Simulation summary

crystal; case; method; remark; lowest-energy charge state over the entire GaN bandgap [e]
a Ga dangling bond (backed by three N) with added OH near the interface of HfO2 on GaN(0001); 0.7 Å into the GaN from interface 1, the Ga face, (0001), of GaN against HfO2; r2SCAN; "one site in one model; shallow levels aren't counted; a lower structure may be missing; the passivant also bonds to other atoms; its depth differs with its charge"; 0.00
O vacancy with added NH near the interface of Al2O3 on GaN(0001); interface 1, GaN (0001) (Ga face)/amorphous Al2O3, d = 0.8 Å into the Al2O3; TASK; "one site in one model; shallow levels aren't counted"; 0.00